DFT results

Sb2O3 (space group P212121)
functional: r²SCAN
formation energy per atom: -1.37 eV per atom
experimental value: Sb2O3 (cubic, Fd-3m): formation enthalpy = -708.8 kJ/mol, or -1.469 eV/atom (298 K)

AlPO<sub>4</sub> (space group No. 17)
functional: DD-RSH-CAM
theoretical bandgap: 8.77 eV
experimental value: AlPO4 (phase not stated): optical gap = 8.1 eV

Sr<sub>2</sub>Ca<sub>2</sub>MnTiGe<sub>2</sub>O<sub>12</sub> (space group No. 1), (101) facet
functional: r²SCAN
E<sub>surf</sub>: 1.28 J m⁻²

Co<sub>2</sub>Hf<sub>2</sub>NbN<sub>5</sub> (space group No. 10)
functional: r²SCAN
volume per atom: 10.8 Å³/atom

Mg<sub>2</sub>IrO<sub>4</sub> (space group No. 55)
functional: r²SCAN
mass per unit volume: 6.85 g/cm³
decomposition energy ΔE<sub>d</sub> (compound minus competing phases): 113 meV atom⁻¹
cohesive energy E<sub>c</sub>: 5.12 eV per atom
N(E<sub>F</sub>): 0.16 per eV per atom

Bi<sub>2</sub>Co<sub>2</sub>O<sub>5</sub> (space group No. 29)
functional: r2SCAN+U+rVV10
formation energy per atom: -1.28 eV per atom

NiBSb<sub>2</sub> (space group No. 2)
functional: r2SCAN+rVV10
volume per atom: 19.2 Å³/atom

Ca<sub>3</sub>YFe<sub>4</sub>Sn<sub>12</sub> (space group No. 223)
functional: r²SCAN
net magnetic moment μ: 0.00 μB/atom

AcTaO<sub>4</sub> (space group No. 15)
functional: r²SCAN
mass per unit volume: 8.80 g/cm³
decomposition energy ΔE<sub>d</sub> (compound minus competing phases): 25 meV atom⁻¹
cohesive energy E<sub>c</sub>: 7.31 eV per atom

NiSb<sub>2</sub>Te<sub>5</sub> (space group No. 164)
functional: r2SCAN+rVV10
remark: the magnetic order is undecided
net magnetic moment μ: 0.02 μB/atom

RhVTe<sub>2</sub> (space group No. 11), (110) facet
functional: r2SCAN+rVV10
remark: perhaps lowered by a distortion
E<sub>surf</sub>: 0.78 J m⁻²

Y2Pt3Si (space group Pc), no spin
functional: r²SCAN
volume per atom: 19.2 Å³/atom

Sr<sub>2</sub>TiF<sub>6</sub> (space group No. 63)
functional: r2SCAN+U
remark: the magnetic order is undecided
net magnetic moment μ: 0.22 μB/atom

RuO4 (space group P-43n), no spin
functional: r2SCAN+rVV10
volume per atom: 14.3 Å³/atom

GaNbO3 (space group Cm)
functional: r²SCAN
volume per atom: 13.2 Å³/atom

MgNi<sub>4</sub>S<sub>5</sub> (space group No. 82)
functional: r2SCAN+rVV10
net magnetic moment μ: 0.00 μB/atom

Pd<sub>2</sub>Au<sub>2</sub>MoTe<sub>5</sub> (space group No. 63)
functional: r2SCAN+rVV10
mass per unit volume: 9.75 g/cm³
decomposition energy ΔE<sub>d</sub> (compound minus competing phases): 202 meV atom⁻¹
cohesive energy E<sub>c</sub>: 3.57 eV per atom
N(E<sub>F</sub>): 0.48 per eV per atom

AlWO<sub>4</sub> (space group No. 12), (11-1) facet
functional: r²SCAN
E<sub>surf</sub>: 1.65 J m⁻²

SnVO<sub>3</sub>F (space group No. 14)
functional: r2SCAN+rVV10
net magnetic moment μ: 0.00 μB/atom

RbPO3 (space group Cmcm)
functional: r²SCAN
mass per unit volume: 3.45 g/cm³
decomposition energy ΔE<sub>d</sub> (compound minus competing phases): 183 meV atom⁻¹
cohesive energy E<sub>c</sub>: 4.79 eV per atom

FeB-type MnB (space group No. 62)
functional: r²SCAN
K<sub>0</sub>: 271 GPa

Eu<sub>3</sub>Dy<sub>2</sub>Si<sub>3</sub> (space group No. 127)
functional: r²SCAN
mass per unit volume: 6.65 g/cm³
decomposition energy ΔE<sub>d</sub> (compound minus competing phases): 33 meV atom⁻¹
N(E<sub>F</sub>): 0.54 per eV per atom

NiO2 (space group P42/mnm), no spin
functional: r²SCAN
mass per unit volume: 5.80 g/cm³
cohesive energy E<sub>c</sub>: 4.20 eV per atom
N(E<sub>F</sub>): 0.861 per eV per atom

YScVO<sub>4</sub> (space group No. 62)
functional: r2SCAN+U
shear modulus of elasticity: 95 GPa
modulus of elasticity: 241 GPa